MgGa₂SiN₄(1 0 0) surface (No. 121), film thickness 4.5 Å
functional: r²SCAN
vacuum work function: 5.80 eV

Fe15Pd (Pm-3m), neutral Fe vacancy (site 1 of 4), 32-atom cell, Fe-rich
functional: LDA
E_f: 1.88 eV